Simulation summary

compound, space group, method, mean EB(O 1s) with the core hole included [eV], largest O 1s core-level shift between any two sites [eV]
CuGd3O6, "P-1, No. 2", "r2SCAN, with a core hole", 527.69, 0.51